Computed values

Q: What does HSE06-D3(BJ)//r2SCAN+rVV10 give for the reaction Mo(cht)(CO)2* + H2 → MoH(cht)(CO)2* + H* (with that H on an atom that held the fragment, with further changes of bonds) on amorphous HfO2 (6.7 OH·nm⁻²) following chemisorption of Mo(cht)(CO)3 as Mo(cht)(CO)2* + CO (1.19 nm² cell) (remark: not checked against measurements; one patch of a glass that a learned potential made; other bonds change too; the precursor's own reaction is doubtful; the reference surface relaxed to a lower form; the surface rearranged as it relaxed)?
A: The reaction energy (from the separated reactants to the adsorbed products) is 0.39 eV.

Q: What does HSE06-D3(BJ)//r2SCAN+rVV10 give for the reaction O-H* + Co(iPr-amd)2 → O-Co(iPr-amd)* + HiPr-amd (Co(iPr-amd)2 = bis(N,N'-diisopropylacetamidinato)cobalt) at a full inhibitor layer of (dimethylamino)trimethylsilane (bound by SiMe3(NMe2) + H* → SiC3H9* + C2H7N; 0.7 per nm²) on methylated a-SiO2 (SiOCH model) with 2.8 Si-CH3 and 1.4 OH per nm² (1.45 nm² cell) (remark: not checked against measurements; one patch of a glass that a learned potential made; the slab may have a lower form)?
A: The reaction energy (from the separated reactants to the separated products) is 0.34 eV.

Task: estimate the RPBE//r2SCAN+rVV10 result for the reaction ZrCp(NMe2)3 → Zr(NMe2)3* + C5H5* (ZrCp(NMe2)3 = (cyclopentadienyl)tris(dimethylamido)zirconium) on bare TiN(100) surface (1.16 nm² cell) (remark: not checked against measurements).
Answer: reaction energy (from the separated reactants to the adsorbed products) 1.37 eV